Computed values

r²SCAN predicts that the Hf–Li complex (Hf_Si–Li_i) in α-quartz SiO2 (charge +1, atom: Li with 4 O at 1.98 to 1.99 Å and 1 Si at 2.59 Å, part of the defect) has a ground-state q_Bader(Li) of 0.87 e.
r²SCAN on r²SCAN+rVV10 geometries gives an F atom (in F4Mo; bonded to Mo, and to Ga of the surface; F-Mo 2.15 Å, F-surface Ga 1.87 Å) of reacted MoF6 (split into F4Mo (on Ga and O) and 2 × F (on Ga)) on bare (010) β-Ga2O3 (θ = 0.73 nm⁻²) (remark: the surface is metastable, as it has a lower form; other products may be lower) a ground-state partial charge on F from Bader analysis of -0.70 e, a QTAIM charge of F in the presence of the core hole, including the hole's charge of 0.00 e and a change in adsorbate Bader electron population from the ground state to the core-hole state (overestimates electron transfer) of 0.34.